bare monoclinic ZrO2(-111), surface Zr atom (bonded to 6 O, and to Cl of the adsorbate; 1.3 Å below the adsorbate-free surface's top heavy atom; one of 4 alike) beside reacted PCl3 (split into Cl2P (on O and Zr) and Cl (on Zr)), coverage 0.75 per nm² | PBEsol ΔSCF on r2SCAN+rVV10 geometries (remark: its lab check passed, but had no case like this; other products may be lower; less sure for a transition metal in a compound) | core-level Zr 3d5/2 binding-energy shift (relative to the substrate's own line): 0.07 eV